With GGA-PBE, we obtain for TaSiC₂ [P6₃mc] a V/N of 12.5 Å³/atom.